DFT results

MgSn(CO3)2 [R-3]
functional: DFT-r2SCAN
E_f: -1.77 eV per atom

VRe2B [Cmcm]
functional: DFT-r2SCAN
modulus of rigidity: 184 GPa
Young's modulus (Y): 467 GPa

UWCN [Pnma]
functional: the learned potential PET-OMATPES
energy above the crystal of the most stable alternative structure found, with both relaxed and evaluated by a machine-learned potential: 84 meV atom⁻¹

CeScPt4 [F-43m]
functional: DFT-r2SCAN
E_f: -1.06 eV per atom

Fe2Al5 [C2/m], spin-unpolarized
functional: DFT-r2SCAN
D_calc: 4.15 g/cm^3
cohesive energy per atom: 4.05 eV per atom
DOS(EF): 0.389 per eV per atom
measured: Fe2Al5 (Cmcm): density 3.963 g/cm³ (X-ray)

Fe2Ni [P-3m1]
functional: DFT-r2SCAN
D_calc: 8.23 g/cm^3
signed distance to the hull of all other phases (positive above): 81 meV atom⁻¹
cohesive energy per atom: 4.66 eV per atom
DOS(EF): 0.98 per eV per atom

CsNaO [P4/nmm]
functional: DFT-r2SCAN
net magnetization: 0.00 μB per atom

Sr2NiPoO6 [Fm-3m]
functional: r2SCAN+U
calculated electronic band gap: 0.06 eV